SiIN(CH3)2* → N(CH3)2* + SiI* on the Si-terminated HfSi(210) surface (b < c < a)
functional: harmonic transition-state theory on r2SCAN+rVV10//rev-vdW-DF2
remark: the same calculation in rev-vdW-DF2 missed its lab check on barriers
log10 of the forward rate constant in s⁻¹ at 200 °C: 3.0
log10 of the forward rate constant in s⁻¹ at 300 °C: 4.8
log10 of the forward rate constant in s⁻¹ at 400 °C: 6.1
log10(k_rev/s⁻¹) at 300 °C, per site at unit coverages: 8.5

Ti substituting for Si at the Σ5 (210)[001] symmetric tilt grain boundary in fluorite NiSi2, most stable site, one solute atom per 1.30 nm²
functional: r²SCAN
solute-to-nearest-Si distance for the Ti solute: 2.47 angstrom
solute-to-nearest-Ni distance for the Ti solute: 2.81 angstrom
net Bader charge of the Ti solute: 1.30 e
Voronoi atomic volume of segregated Ti: 13.9 Å³